Compound & System & Theory & Remark & Upper bound of the ALD temperature window, 50–400 °C scan [°C] \\
\hline
thermally driven ALD of Ru on Ru(10-15) with ruthenium 2,4-pentanedionate, Ru(C5H7O2)3, followed by HCOOH & doses: 10 Pa for 2 s then 100 Pa for 10 s, with 5 s purges, acac: acetylacetonate & a mean-field microkinetic model on rev-vdW-DF2 (worse than guessing on published processes) & this model missed its lab check; every site acts as a step edge in the model; the precursor already loosens a ligand as it lands; the model has no sink for the precursor's carbon, so any that stays limits growth; no sign that the precursor is stable; the precursor may go on decomposing, so the real window may end far lower; the film may be impure & 400 \\
thermal ALD of Rh on Rh(111) from Rh(acac)(CO)2, then N2H4 & doses: 10 Pa for 2 s then 100 Pa for 10 s, with 5 s purges, acac: acetylacetonate & a mean-field microkinetic model on r²SCAN+rVV10//rev-vdW-DF2 (worse than guessing on published processes) & this model missed its lab check; the model has no sink for the precursor's carbon, so any that stays limits growth; no sign that the precursor is stable; the slab's lower magnetic state isn't used & 325 \\
thermal atomic layer deposition of Ir by exposing Ir(111) to (η⁵-C₅H₄Et)Ir(η⁴-1,5-C₈H₁₂), O2 and CH3OH in that order & doses: 10 Pa for 2 s then 100 Pa for 10 s then 100 Pa for 10 s, with 5 s purges, cod: 1,5-cyclooctadiene & a mean-field microkinetic model on rev-vdW-DF2 (worse than guessing on published processes) & this model missed its lab check; the model has no sink for the precursor's carbon, so any that stays limits growth; no sign that the precursor is stable; rests on which adsorbates are assumed to crowd each other; the precursor may go on decomposing, so the real window may end far lower; the film may be impure; near this end, the outcome rests on a by-product's vapour pressure, which is very unsure; near this end, etching may be this functional's error & 325 \\